## am-InGaZnO$_{4}$, O atom (bonded to 1 In, 1 Ga and 1 Zn; to 1 In, 1 Ga and 2 Zn without the defect; 2.64 Å from the defect) at an O vacancy (charge 0; the missing O was bonded to 1 In, 1 Ga and 1 Zn; nearest metals Zn at 1.6 Å, Ga at 1.9 Å, In at 1.9 Å, Ga at 2.6 Å and Ga at 3.0 Å)
r²SCAN results
remark: not checked against measurements; a learned potential made the glass; with the core hole its sign may differ
initial-state oxygen 1s core-electron binding energy minus its mean value in the film without defects: -0.28 eV
ΔE$_{B}$(O 1s, initial state) with respect to the same site in the defect-free cell: -0.21 eV